DFT results

formula, space group, system, functional, remark, E_vac − E_VBM [eV]
Ba₂O₇V₂, "C2/m, #12", "(110) slab, film thickness 6.2 Å", vdW-DF3-opt2, -, 5.66
HfSe₂, -, two-dimensional crystal, r²SCAN+D3(BJ), -, 5.90
Cd₂HgSSe₂, "I4̄m2, #119", "(100) slab, film thickness 4.3 Å", TASK, -, 5.68
GeTe, "P4/m, #83", "(001) slab, film thickness 9.9 Å", GGA-PBEsol, -, 4.92
BGa₄P₅, "R3m, #160", "(112̄0) slab, film thickness 7.4 Å", GGA-PBEsol, -, 5.38
STeW, -, "tungsten-site indium (6-fold site) in a sheet, 1 in every 12 substituted", HSE06, doubtful, 5.16
PtSSe, "C2/m, #12", "two-dimensional crystal, 3-layer stack", LDA, -, 5.51
Cs2HfCl4Br2, C2/m, "(010) surface, 14.7 Å film", HSE06, -, 7.46